Simulation summary

- AsCu₃S₂Se₂ (space group C2): HSE06 hybrid DFT enthalpy of formation -0.27 eV/atom
- AgAu₂InSn₂ (space group R3m): MACE-MPA-0 (machine-learned potential) enthalpy of formation -0.16 eV/atom
- Ba₄Lu₃O₁₀Y (space group C2): r2SCAN+D3(BJ)-ATM enthalpy of formation -3.41 eV/atom
- Ag₂Na₂SeTe (space group P-6m2): r2SCAN+D3(BJ) (remark: doubtful: it includes the strain energy of another functional's geometry) enthalpy of formation -0.64 eV/atom
- VAuGa2 (space group P4/mmm): r2SCAN meta-GGA enthalpy of formation -0.12 eV/atom
- KNa₂RbTe₄Zr (space group P2): AM05 (remark: doubtful: it includes the strain energy of another functional's geometry) enthalpy of formation -0.90 eV/atom
- Sb2S2Se (space group Pnnm): PET-OMat-S (machine-learned potential) enthalpy of formation -0.20 eV/atom
- Cu₃Nb (space group I4/mmm): DFT (PBEsol) enthalpy of formation 0.08 eV/atom
- Ag₂AsCuO₄ (space group P1): r2SCAN meta-GGA enthalpy of formation -0.77 eV/atom
- AtClH₈N₂ (space group F-43m): PET-MAD-S 1.6 (machine-learned potential) enthalpy of formation -0.55 eV/atom
- SrW2Si2C (space group P4/mmm): MACE-MPA-0 (machine-learned potential) enthalpy of formation -0.22 eV/atom
- AlBGaInN₄ (space group I-4): DFT-LDA (remark: doubtful: it includes the strain energy of another functional's geometry) enthalpy of formation -0.78 eV/atom
- Mo3S3Se2Te (space group Cm): DFT-LDA (remark: doubtful: it includes the strain energy of another functional's geometry) enthalpy of formation -0.85 eV/atom
- BeLi₂S₂ (space group Ibam): mBEEF enthalpy of formation -1.33 eV/atom
- Al₄As₂PSb (space group R3m): DFT-LDA (remark: doubtful: it includes the strain energy of another functional's geometry) enthalpy of formation -0.38 eV/atom
- Au₃Rh (space group Pm-3m): MS2 enthalpy of formation 0.17 eV/atom